DFT (PBEsol) run on CaB₂S₄ in I4/m finished: conduction-band effective mass = 0.50 m_e
DFT (PBEsol) run on Pb2HgS2Cl2 in C2/m, +1% biaxial strain in the (001) plane (remark: doubtful: it relaxed to a cell whose proportions differ from the given one's by over 8%) finished: conduction-band effective mass = 0.50 m_e